First-principles data

| crystal | case | theory | remark | result |
|---|---|---|---|---|
| Ga2O3 in the amorphous phase | Ga atom (bonded to 4 O; 3.31 Å from the defect) at an O vacancy (charge +2; the missing O was bonded to 3 Ga; nearest metals Ga at 2.3 Å, Ga at 2.3 Å, Ga at 2.5 Å, Ga at 3.1 Å and Ga at 3.1 Å) | HSE06 on r2SCAN geometries | such values missed their lab check; a learned potential made the glass | C_Q (e²qQ/h) of ⁷¹Ga 30.3 MHz |
| a-In–Ga–Zn–O with cation ratio In:Ga:Zn = 1:4:1 | Ga atom (bonded to 4 O at 1.81 to 1.92 Å) (the higher in coupling of 2 such), quenched structure 7, no defects | LAK on r2SCAN geometries | such values missed their lab check; a learned potential made the glass | C_Q (e²qQ/h) of ⁷¹Ga 15.6 MHz |
| amorphous Ga-Zn oxide (Ga:Zn = 5:1) | Ga atom (bonded to 4 O at 1.81 to 1.90 Å), defect-free, quenched sample 4 | LAK on r2SCAN geometries | such values missed their lab check; a learned potential made the glass | C_Q (e²qQ/h) of ⁷¹Ga -19.2 MHz |
| amorphous In-Ga oxide (In:Ga = 1:5) | Ga atom (bonded to 5 O; to 4 O without the defect; 3.34 Å from the defect) at an O vacancy (charge +2; the missing O was bonded to 3 Ga; nearest metals Ga at 1.8 Å, Ga at 2.0 Å, Ga at 2.3 Å, Ga at 2.5 Å and Ga at 3.2 Å) | r²SCAN | such values missed their lab check; a learned potential made the glass; includes a lasting rearrangement of the glass | C_Q (e²qQ/h) of ⁷¹Ga 25.3 MHz; electric-field-gradient (EFG) asymmetry η 0.67 |
| a-Ga-Zn-O (cation ratio Ga:Zn = 2:1) | Ga atom (bonded to 4 O; 3.89 Å from the defect) at an O vacancy (charge +2; the missing O was bonded to 2 Ga and 1 Zn; nearest metals Ga at 2.0 Å, Ga at 2.4 Å, Zn at 2.9 Å, Ga at 3.0 Å and Zn at 3.7 Å) | r²SCAN | such values missed their lab check; a learned potential made the glass; includes a lasting rearrangement of the glass | C_Q (e²qQ/h) of ⁷¹Ga -17.5 MHz; electric-field-gradient (EFG) asymmetry η 0.41 |
| a-Ga-Zn-O (cation ratio Ga:Zn = 1:1) | Ga atom (bonded to 4 O at 1.82 to 1.92 Å), quenched structure 6, no defects | LAK on r2SCAN geometries | such values missed their lab check; a learned potential made the glass | C_Q (e²qQ/h) of ⁷¹Ga -18.1 MHz |
| a-In-Ga-O (cation ratio In:Ga = 1:2) | Ga atom (bonded to 4 O; to 5 O without the defect; 2.49 Å from the defect) at interstitial H (charge -1; as a hydroxyl; nearest metals Ga at 2.3 Å, Ga at 2.5 Å, Ga at 2.5 Å, Ga at 2.6 Å and In at 3.0 Å) | LAK on r2SCAN geometries | such values missed their lab check; a learned potential made the glass; metals trap two of the electrons, and in HSE06 such forms are almost never as stable as charge +1; includes a lasting rearrangement of the glass | C_Q (e²qQ/h) of ⁷¹Ga 21.3 MHz |